Simulation summary

1. wurtzite ZnO (P63mc), Cu on Zn's site next to N on O's site, charge -1, spin 1/2, about C3v symmetry, nucleus: Zn with 4 O at 1.95 to 1.99 Å, 3.22 Å from the atom with the most spin, mean of 6 alike: hybrid DFT (HSE06) (remark: the isotropic part lacks core polarization) zinc-67 hyperfine interaction along the principal axis of weakest coupling -0.74 MHz, ⁶⁷Zn HFC tensor eigenvalue of intermediate magnitude -0.99 MHz, principal component of A(⁶⁷Zn) with the largest absolute value -1.04 MHz